RPBE run on isolated Mo adatom on Cu(110) (remark: the same calculation in r2SCAN+rVV10 missed its lab check on metal adatoms; the adatom is metastable, as it's lower once it enters or rearranges the surface; functionals disagree on its spin) finished: E_b of the adatom relative to the free atom (negative = bound) = -2.570 eV
r²SCAN+rVV10 run on lone Cu adatom on the Si-alloyed Ru(0001) surface, with Si in 25% of top-layer sites (remark: this method missed its lab check on metal adatoms; the slab's magnetism may be an artefact; the added element's arrangement is assumed) finished: E_b of the adatom relative to the free atom (negative = bound) = -3.349 eV
RPBE run on a single Co adatom on one layer of pseudomorphic W on Mo(110) (remark: the same calculation in r2SCAN+rVV10 missed its lab check on metal adatoms; functionals disagree on its spin; the added element's arrangement is assumed) finished: E_b of the adatom relative to the free atom (negative = bound) = -4.272 eV